[HSE06] Ga₃Al₃Co₂Ti₄ in I4/mmm, tetragonal (remark: doubtful): enthalpy of formation = -0.44 eV/atom